Computed values

Task: estimate the r2SCAN meta-GGA result for a neutral Br-on-S antisite defect in Cs2NbSBr5 (I4mm, tetragonal) (36-atom cell).
Answer: average outward displacement of the defect's nearest neighbors 0.344 Å and largest displacement magnitude among host-lattice atoms 0.344 Å

Task: estimate the HSE06 hybrid DFT result for a Zr3Ni(1 0 0) slab (Cmcm, orthorhombic) (8.0 Å film).
Answer: work function φ 3.26 eV

Task: estimate the HSE06 hybrid DFT result for ZnCPN (Fdd2, orthorhombic).
Answer: calculated density 2.727 g cm⁻³, average nearest-neighbour interatomic distance 1.531 Å, unit cell dimension a 12.71 Å, length of lattice vector b 16.10 Å, c-axis lattice parameter 5.825 Å and mean N NN distance 1.197 Å

Task: estimate the BEEF-vdW result for a Ta4Nb2C5(1 1 0) slab (C2/m, monoclinic) (13.5 Å film).
Answer: density of states within about 0.2 eV of the Fermi energy 0.427 states/eV per atom

Task: estimate the MS-PBEl result for Hf2Zr2SO5 (P1, triclinic).
Answer: density of states within about 0.4 eV of the Fermi energy 0.379 states/eV per atom

Q: What does r2SCAN+rVV10 give for substitutional Re on the Mo site in TaMoFe4 (F-43m, cubic) (1 in 4)?
A: The density of states within about 0.4 eV of the Fermi energy is 0.769 states/eV per atom, the spin polarisation of the electronic states near the Fermi level is 9.24 %, the net magnetic moment of the simulation cell (spin only) is 39.87 μ_B and the highest spin magnetic moment among all atomic sites is 2.510 μ_B.

Task: estimate the DFT (PBEsol) result for a Mg3Sc4Rh(1 1 0) slab (P4/mmm, tetragonal) (11.5 Å film).
Answer: density of states within about 0.2 eV of the Fermi energy 1.069 states/eV per atom and highest spin magnetic moment among all atomic sites 0.067 μ_B

Task: estimate the r2SCAN meta-GGA result for RbAg3Br6 (P1, triclinic).
Answer: unit cell dimension a 7.299 Å, length of lattice vector b 7.304 Å and c-axis lattice parameter 7.357 Å

Task: estimate the DFT (PBEsol) result for FeMn2Co3Pt4 (Amm2, orthorhombic).
Answer: atomic volume 13.1 Å³ per atom

Task: estimate the r2SCAN meta-GGA result for substitutional Au on the Cu site in Y2PdCuAl4 (Amm2, orthorhombic) (1 in 4).
Answer: unit cell dimension a 6.821 Å, length of lattice vector b 4.278 Å, c-axis lattice parameter 10.23 Å, average distance from the impurity site to the 9 nearest atoms 2.791 Å and change in average atomic volume 0.786 %

Task: estimate the DFT (PBEsol) result for a ScAgZn2(1 1 0) slab (F-43m, cubic) (4.5 Å film).
Answer: work function φ 4.11 eV

Task: estimate the r2SCAN meta-GGA result for a neutral Mg vacancy defect (site 2 of 2) in MgBeSe2 (Cm, monoclinic) (48-atom cell, from the pure elements).
Answer: ΔEf 5.03 eV